Computed values

Li₈NbSe₆ (R-3) was studied in DFT-r2SCAN, where its V/N equals 18.6 Å3/atom.

Cu₃Co₄O₇ (P-3m1) was studied in r2SCAN+U, where its magnetization M equals 0.00 Bohr magnetons per atom.

Within r2SCAN+U+rVV10, Ni₃SnO₅ (Pca2₁) is found to have a ΔH_f of -1.45 eV atom⁻¹.

ditungsten boride (W₂B) (I4/mcm) was studied in DFT-r2SCAN, where its ΔH_f equals -0.27 eV atom⁻¹. In experiments on it, the formation enthalpy is -65.3 kJ/mol (tetragonal C16 CuAl2-type, 298 K).

The (101) surface of Li2VN2 (P42/nmc) was studied in DFT-r2SCAN, where its surface energy σ equals 0.63 J/m².

Within DFT-r2SCAN, K₃FeO₂ (P4₁2₁2) is found to have a ρ of 2.56 g cm⁻³, an E_compound − E_competing phases of 36 meV per atom and a cohesion energy of 3.39 eV atom⁻¹.

Within r2SCAN+rVV10, Y₂PtSe₄ (P2₁/c) is found to have a computed VBM–CBM gap of 1.07 eV.

Ti₃GaC (Cmcm) was studied in DFT-r2SCAN, where its ΔH_f equals -0.76 eV atom⁻¹.

Within DFT-HSE06, CoRhS₃ (R-3) is found to have a computed lowest direct bandgap of 1.16 eV.

Within r2SCAN+rVV10, Ti₂WO₇ (Cmmm) is found to have a computed VBM–CBM gap of 0.81 eV.

HgCd3Te4 (P-43m) was studied in G0W0 with spin-orbit coupling, where its computed VBM–CBM gap equals 0.97 eV. Measurements on Cd0.75Hg0.25Te (alloy, F-43m) find an optical gap of 1.03 eV (film, electrodeposited, annealed at 300 C, optical absorption).

The (01-12) surface of HfCo3 (R-3m) was studied in DFT-r2SCAN, where its surface energy σ equals 2.37 J/m².

sodium orthoniobate (Na₃NbO₄) (I-42m) was studied in DFT-r2SCAN, where its ρ equals 2.96 g cm⁻³ and its cohesion energy equals 5.00 eV atom⁻¹. In experiments on Na3NbO4 (monoclinic, C2/m), the density is 3.84 g/cm³.

Within DFT-r2SCAN, Y₂Zn₂TaN₅ (C2/m) is found to have a V/N of 12.9 Å3/atom.

Within r2SCAN+U, SrMnGa₂O₆ (C2/c) is found to have a ρ of 5.18 g cm⁻³ and an E_compound − E_competing phases of 66 meV per atom.

Within DFT-r2SCAN, magnesium hexafluorosilicate (MgSiF₆) (P-31c) is found to have a V/N of 10.3 Å3/atom.

Sc2Sn2O5 (C2/c) was studied in r2SCAN+rVV10, where its ΔH_f equals -2.76 eV atom⁻¹.

Y₅B₂ (Cmmm) was studied in DFT-r2SCAN, where its V/N equals 24.6 Å3/atom.

double perovskite Ba₂CaMoO₆ was studied in DFT-r2SCAN, where its bulk modulus B_0 equals 123 GPa.

Within DFT-r2SCAN, α-titanium silicon carbide is found to have a ΔH_f of -0.93 eV atom⁻¹.

Within r2SCAN+rVV10, rhodium diselenide (RhSe₂) (Pnnm) is found to have a magnetization M of 0.00 Bohr magnetons per atom.

α-sodium thioantimonate was studied in r2SCANh, where its computed lowest direct bandgap equals 3.15 eV, its ρ equals 2.84 g cm⁻³ and its E_compound − E_competing phases equals -20 meV per atom.

Within r2SCAN+rVV10, AlCrO₃(PO₄) (P2₁/c) (no spin) is found to have a V/N of 13.2 Å3/atom.

LuNiO2 (P63/mcm) was studied in r2SCAN+U, where its V/N equals 14.3 Å3/atom.

LaAl2 (I41/amd) was studied in DFT-r2SCAN, where its bulk modulus B_0 equals 66 GPa. In experiments on LaAl2 (Fd-3m), the bulk modulus is 69 GPa.

Within r2SCAN+U+rVV10, FeZrF₇ (P2₁) is found to have a computed VBM–CBM gap of 3.65 eV.

CsBaBi (P-62m) was studied in r2SCAN+rVV10, where its magnetization M equals 0.00 Bohr magnetons per atom.

a (001)-oriented Hf₃Ta₂InGaSi surface (P2₁/m) was studied in DFT-r2SCAN, where its surface energy σ equals 1.94 J/m².

Within DFT-PBEsol, LuScCr₄Si₄ (P4/mmm) is found to have a V/N of 14.8 Å3/atom.

Within r2SCAN+rVV10, RuNb2O7 (P21) is found to have a ΔH_f of -2.35 eV atom⁻¹.

Within DFT-r2SCAN, the (010) surface of VPd3S (Cc) is found to have a work function Φ of 5.03 eV.

YCrMoN₄ (P2₁/m) was studied in DFT-r2SCAN, where its magnetization M equals 0.00 Bohr magnetons per atom.